Calculated properties

When a zero-bias MIM junction of FE Hf0.5Zr0.5O2(111) (Pca2_1) with Ru(0001) on both sides (6 cation planes thick, ordered alloy, hcp Ru strained to fit the film, abrupt single-domain model, polarization counted from cubic fluorite, with 1/2 O removed for each outermost cation at its top interface, polarized away from the top interface) is calculated with PBEsol with a finer k-mesh on r²SCAN+rVV10 geometries (remark: not checked against measurements; includes any change in the interface's reconstruction), the energy change from the stoichiometric interface (relative to O2 at 0 K, uncorrected) is 3.68 eV per O removed. We ran PBEsol ΔSCF on r²SCAN+rVV10 geometries on an O atom (in C5H3F6O2; bonded to H and C; donating an H bond to O) of reacted hexafluoroacetylacetone (enol) (turned into C5H3F6O2 (with H from the slab, on Si)) on H-terminated Si(111) (one H per top-layer Si atom) (adsorbed at an areal density of 0.87/nm²) (remark: not checked against measurements; other products may be lower) and found that its core-level O 1s binding-energy shift (relative to O bonded to H and C in gaseous Hhfac) is -2.24 eV. When H2O(ads) → OH(ads) + H(ads) on the Ir(211) surface is calculated with r²SCAN+rVV10//rev-vdW-DF2 (remark: the same calculation in rev-vdW-DF2 missed its lab check), the activation barrier from the adsorbed reactant is 0.68 eV and the energy of the transition state relative to the gas-phase reactant is -0.21 eV. We ran PBEsol (partly with r²SCAN force constants) + T-matrix and Boltzmann transport on Sb_Ga in rhombohedral ZnInGaO4 in R3m (ordered structure, +2 charge state, defect concentration 1×10²⁰ cm⁻³, 300 K, RTA, electron-phonon scattering neglected) (remark: the same calculation in r2SCAN missed its lab check on dopants that give free carriers; the defect's scattering is probably a little low; the real, disordered material conducts heat much less well) and found that its phonon frequency (below which 50% of the heat is carried) is 1.5 THz and its phonon mean free path (below which 50% of the heat is carried) is 230 nm.